According to DFT (r2SCAN), a (101) slab of tetragonal AlAuS<sub>2</sub> (P4<sub>2</sub>/m, #84) (8.3 Å slab) has an average nearest-neighbor distance of 2.237 Å, a film thickness (nucleus to nucleus) of 7.890 Å and a minimum distance between any two atoms of 2.113 Å.